compound	space group	case	theory	remark	result
monoclinic Sr₂CaMg₄Be₂N₆	Cm	-	HSEsol	-	net spin moment 0.00 Bohr magnetons per atom
orthorhombic Lu₂TiTa₂Si₄	Pnma	-	r2SCAN	-	D_calc 9.38 g/cc; formation energy with respect to competing phases 20 meV/atom; E_coh per atom 6.14 eV/atom; density of states at the Fermi level 0.48 per eV per atom
monoclinic zinc titanium nitride(103̄) slab	P2₁	-	r2SCAN+rVV10	-	surface formation energy 1.81 J/m^2
GdScO2	R-3m	(01-12) surface	r2SCAN	-	ionization energy 2.91 eV
monoclinic Zn₁₀InGa₃O₁₆	P2/m	-	r2SCAN	-	net spin moment 0.00 Bohr magnetons per atom
triclinic K₁₅Ga₇Al₈O₂₈(NH₂)F₃(011̄) slab	P1	-	r2SCAN	-	surface formation energy 0.87 J/m^2
rhombohedral LaBi₇Fe₆(BO₃)₁₄	R3̄	-	HSE06	-	ΔE_f -2.06 eV/atom
triclinic Ba₄Mn₄MoO₃(PO₄)(P₂O₇)₃	P1	-	r2SCAN+U	-	ΔE_f -2.69 eV/atom
hexagonal NaMgPt₆Ag₂B₂(0001) slab	P6/mmm	slab: large	r2SCAN	-	E_ad of H using r²SCAN -0.40 eV; E_ad of S using r²SCAN -1.14 eV; difference in adsorption energies (H minus S) at the r²SCAN level 0.75 eV
tetragonal SrAg₂GeS₄(001) slab	I4̄2m	-	r2SCAN+rVV10	-	surface formation energy 0.52 J/m^2
orthorhombic Ca₂NiSi₃	Fmmm	-	PBEsol	-	G 50 GPa; modulus of elasticity 122 GPa
tetragonal Li₄WO₅	I4	-	a search for hops corrected in HSE06 (with a learned potential, which alone relaxed some or all structures)	here with no correction for the supercell's size	HSE06 hybrid-functional diffusion barrier of oxygen vacancies along the easiest route 1.59 eV